{"compound": "Cd4S3Te", "space_group": "P3m1", "method": "Stillinger-Weber (force field)", "Hill shear modulus [GPa]": 32.95, "isotropic Young's modulus in the Voigt–Reuss–Hill (VRH) scheme [GPa]": 82.71, "single-crystal elastic constant C11 [GPa]": 101.0, "single-crystal elastic constant C12 [GPa]": 35.19, "single-crystal elastic constant C13 [GPa]": 31.65, "single-crystal elastic constant C33 [GPa]": 107.5}